Calculated properties

We ran transition-state theory on r²SCAN+rVV10 on H2 adsorbed on methylated amorphous SiO2 (a model of SiOCH), with 2.8 Si-CH3 and 1.4 OH per nm², carrying the product of O-H* + RuCp2 → O-Ru(C5H5)* + CpH (1.45 nm² cell, gas at 10 Pa) (remark: not checked against measurements; one patch of a glass that a learned potential made; the slab may have a lower form) and found that its log10(θ) at adsorption-desorption equilibrium for the intact molecule, 250 °C, reactions ignored is -6.2.